{"compound": "Hf3Mn2Pd", "space_group": "P4/mmm", "system": "+1% (110) biaxial strain", "method": "r2SCAN", "remark": "doubtful", "energy relative to the unstrained cell [meV/atom]": 2.805}
{"compound": "Ba4SrCaN2Bi2", "space_group": "Cmmm", "method": "HSE06", "volume [Å³/atom]": 31.5}
{"compound": "BaMoPO6", "space_group": "P-31c", "method": "PET-OMat-S (machine-learned potential)", "remark": "without LO-TO splitting", "highest zone-center phonon [cm-1]": 773}
{"compound": "ReMo2Se4Te2", "space_group": "P3m1", "method": "LDA", "remark": "doubtful: it includes the strain energy of another functional's geometry", "formation energy [eV/atom]": -0.30}